Computed values

| Compound | Space group | Case | expt. | Theory | Remark | Net moment [μB/atom] |
|---|---|---|---|---|---|---|
| rhombohedral Cr2CN | No. 166 | alternating spin-up and spin-down (11-20) planes | - | DFT (PBE) | - | 0.0 |
| monoclinic Ir2Co5Ni | No. 12 | +1.6% [100] uniaxial strain | - | DFT (LDA) | - | 1.0 |
| tetragonal PbLaV2O5 | No. 123 | - | - | DFT (PBEsol) | - | 0.3 |
| cubic manganese diselenide | No. 205 | - | MnSe2 (P-3m1): saturation moment per atom = 1.3 μB (monolayer, film, approximate, MBE-grown on GaSe-seeded GaAs) | revPBE | - | 0.3 |
| ZnNi2O4 spinel | - | - | - | DFT (PBEsol) | - | 0.3 |
| orthorhombic RbMnTlF6 | No. 74 | - | - | PBE+U | - | 0.0 |
| vanadium disulfide | - | isolated sheet, at the lattice parameters of VSe2 | - | DFT (r2SCAN) | - | 0.3 |
| Ag2Cr2MnO7 | P-421m | - | - | PBE+U | - | 0.6 |
| VMoSe2Te2 | P3m1 | - | - | rev-vdW-DF2 | - | 0.1 |
| cubic triiron silicide | No. 225 | - | saturation moment per atom = 1.2 μB (DO3, extrapolated to 0 K) | vdW-DF2 | - | 1.2 |
| orthorhombic HfTi2VO8 | No. 35 | - | - | revPBE | - | 0.1 |
| monoclinic CoPd2Mn | No. 8 | - | - | revPBE | - | 1.6 |
| spinel cobalt(II,III) oxide | - | sheared by +3.6% between the [001] and [110] axes | - | DFT (PBE) | - | 0.0 |
| monoclinic Na4FeO3 | No. 9 | spin-polarized, FM | - | DFT (PBEsol) | - | 0.5 |
| orthorhombic Cr4Zr2Si5 | No. 72 | - | - | DFT (PBE) | - | 0.0 |
| MnPtNi6 | Pmm2 | on the lattice of MnCoNi6 | - | DFT (LDA) | - | 0.8 |
| MgNiO2 | C2/m | +1.5% biaxial strain in the (001) plane, other dimensions held | - | DFT (PBE) | doubtful | 0.2 |
| Na6VO5 | Cmcm | - | - | PBE+U | - | 0.1 |
| rhombohedral TiTaCo8Cu2 | No. 160 | - | - | DFT (r2SCAN) | doubtful | 0.9 |
| rhombohedral PtCrSTe | No. 160 | - | - | rev-vdW-DF2 | - | 0.6 |
| orthorhombic MnNi2Zn | No. 47 | sheared by +4.5% between the [010] and [100] axes | - | PBE+rVV10L | - | 1.1 |
| monoclinic Mn3Fe4Co | No. 12 | - | - | DFT (LDA) | - | 1.6 |
| cubic vanadium dihydride | No. 225 | at the lattice parameters of TiH2 | - | DFT (r2SCAN) | - | 0.6 |
| manganese aluminate spinel | No. 227 | - | - | mBJ | - | 0.0 |